Calculated properties

We ran DFT (PBEsol) on Ta3W4Mo (Pmm2) and found that its bulk modulus B is 266 GPa. When Zr<sub>2</sub>TiPt<sub>3</sub>GeSi<sub>2</sub> (Imm2, orthorhombic) is calculated with HSE06 hybrid DFT, the formation enthalpy is -1.17 eV atom⁻¹. We ran rSCAN on Zn4S2SeTe (I-4) and found that its effective mass of electrons is 0.15 m₀. When TiNbGeC (P-3m1, trigonal) is calculated with r²SCAN+rVV10, the formation enthalpy is -0.78 eV atom⁻¹. We ran r2SCAN meta-GGA on Mo<sub>8</sub>Pd (I4/mmm, tetragonal) and found that its lowest Γ-point phonon frequency excluding acoustic modes (imaginary reported as negative) is 90.37 1/cm. When Nb<sub>5</sub>Pt (C2/m, monoclinic) is calculated with r2SCAN meta-GGA, the lowest Γ-point phonon frequency excluding acoustic modes (imaginary reported as negative) is 104.9 1/cm. When Ni<sub>2</sub>Al<sub>3</sub> (P6<sub>3</sub>/mmc, hexagonal) (at the lattice parameters of Ni<sub>2</sub>Si<sub>3</sub>) is calculated with rMS-RPBEl, the average DOS within approximately ±0.2 eV of the Fermi level is 0.486 states/eV per atom. We ran DFT (PBEsol) on ZnCdGa<sub>4</sub>O<sub>8</sub> (C2/m, monoclinic) (under +2.4% shear between [001] and [010]) and found that its elastic strain energy is 0.964 meV atom⁻¹ and its shear stress is 1.185 GPa. When ZnSiP<sub>2</sub> (zinc silicon phosphide) (Pna2<sub>1</sub>, orthorhombic) is calculated with r2SCAN meta-GGA, the V/N is 18.9 A^3/atom. When Ca<sub>2</sub>Au<sub>2</sub>AsP (P3m1, trigonal) (under +5.4% shear between [0001] and [11-20]) is calculated with PET-MAD-S 1.6 (machine-learned potential) (remark: doubtful), the elastic strain energy is 5.087 meV atom⁻¹ and the shear stress is 1.407 GPa. We ran HSE06 hybrid DFT on CuAl<sub>3</sub> (Pm-3n, cubic) and found that its calculated E<sub>g</sub> is 0.00 eV. When Na<sub>2</sub>SnCl<sub>5</sub>F (Cm, monoclinic) is calculated with SevenNet-0 (machine-learned potential), the formation enthalpy is -1.60 eV atom⁻¹. We ran r2SCAN meta-GGA on Sn<sub>5</sub>GeSi<sub>4</sub> (Imm2, orthorhombic) and found that its V/N is 27.4 A^3/atom. We ran DFT (PBEsol) on MgSc<sub>2</sub>Pd<sub>3</sub> (P4/mmm, tetragonal) (remark: without LO-TO splitting) and found that its highest Γ-point phonon frequency is 297 1/cm. When Sc<sub>4</sub>Au<sub>4</sub>Cu<sub>3</sub>Ag (I4mm, tetragonal) is calculated with DFT (PBEsol), the formation enthalpy is -0.58 eV atom⁻¹. We ran HSE06 hybrid DFT on AgCuSc<sub>2</sub>Se<sub>4</sub> (I-42m, tetragonal) (uniaxial strain ∥ [001]: +0.75%) and found that its calculated E<sub>g</sub> is 2.33 eV.